At the DFT (r2SCAN) level, Fe$_4$CoSi (space group P4/mmm, #123) shows a Fe 3d PDOS per atom integrated over occupied states of 6.8, an occupied Fe 3d band centre relative to E$_F$ of -2.53 eV, a Co 3d PDOS per atom integrated over occupied states of 7.8, an occupied Co 3d band centre relative to E$_F$ of -2.59 eV, a Si 3p PDOS per atom integrated over occupied states of 3.1 and an occupied Si 3p band centre relative to E$_F$ of -4.88 eV.
According to DFT (r2SCAN), YAg2Zn10 (space group Fmmm) has an Y 4d PDOS per atom integrated over occupied states of 2.9, an occupied Y 4d band centre relative to E$_F$ of -1.96 eV, an Ag 4d PDOS per atom integrated over occupied states of 9.8, an occupied Ag 4d band centre relative to E$_F$ of -5.48 eV, a Zn 3d PDOS per atom integrated over occupied states of 10 and an occupied Zn 3d band centre relative to E$_F$ of -7.60 eV.